Crystal; System; Functional; Remark; Result
bare Cu(111); Zn atom (bonded to 3 Cu of the surface) of the adsorbed product of the step ZnEt* → Zn* + Et* (earlier: ZnEt2 dissociates at its bond to Et), coverage 1.14 per nm²; r2SCAN ΔSCF on r2SCAN+rVV10 geometries; "not checked against measurements; the product may have lower forms"; "work-function-corrected Zn 2p3/2 core-level shift relative to Zn bonded to 2 C in gaseous ZnEt2 (adsorbate-free surface Φ added) -2.09 eV; initial-state part of the Zn 2p3/2 shift (relative to Zn bonded to 2 C in gaseous ZnEt2, after adding the adsorbate-free surface's work function) 1.03 eV; final-state (screening) part of the Zn 2p3/2 shift (relative to Zn bonded to 2 C in gaseous ZnEt2, after adding the adsorbate-free surface's work function) -3.12 eV"
hydroxylated wurtzite ZnO(0001) with a bridging OH density of 5.6 × 10¹⁴ cm⁻²; "surface Zn atom (bonded to 3 O, and to F of the adsorbate; 1.5 Å below the adsorbate-free surface's top heavy atom) beside intact adsorbed BF3, coverage = 0.92/nm2"; HSE06 ΔSCF on r2SCAN+rVV10 geometries; "its lab check passed, but had no case like this; the slab has an unscreened polarization field; the slab's own field lowers the top's lines by roughly 0.2 eV against the substrate's; a bond of the surface opens"; Zn 2p3/2 chemical shift referenced to the substrate's own Zn 2p3/2 line 0.45 eV
hydroxylated rutile SnO2(110) with surface densities of 4.7 terminal and 4.7 bridging OH per nm²; Zn atom (bonded to 5 O and Sn of the surface) of the adsorbed product of the step O-H* + O-ZnEt* → (O)2Zn* + C2H6 (earlier: ZnEt2 binds at O-H and loses Et as C2H6), coverage = 0.78/nm2; PBEsol ΔSCF on r2SCAN+rVV10 geometries; "not checked against measurements; the product may have lower forms"; Zn 2p3/2 core-level binding-energy shift relative to Zn with 2 C neighbours in gaseous DEZ -0.79 eV